Computed values

isolated Al⁰–Rb⁰ atom pair, lowest electronic state found, spin-unrestricted by scalar-relativistic LDA (remark: unlike r2SCAN's) → excess of α over β electrons at an interatomic distance of 0.25 Å 0.00, excess of α over β electrons at an interatomic distance of 0.4 Å 0.00, excess of α over β electrons at an interatomic distance of 0.6 Å 2, excess of α over β electrons at an interatomic distance of 0.7 Å 2, excess of α over β electrons at an interatomic distance of 0.8 Å 2